DFT results

r2SCAN gives an O atom (bonded to 4 In; 3.62 Å from the defect) at an O vacancy holding one H (charge +1; as H on metal; the missing O was bonded to 1 In and 2 Zn; nearest metals Zn at 1.5 Å, Zn at 1.6 Å, In at 2.5 Å, Ga at 2.9 Å and Zn at 3.4 Å) in amorphous InGaZnO4 of low density (5.53 g/cm³) (remark: such values missed their lab check; a learned potential made the glass) a ¹⁷O quadrupolar coupling constant C_Q of 3.18 MHz and an EFG tensor asymmetry of 0.36.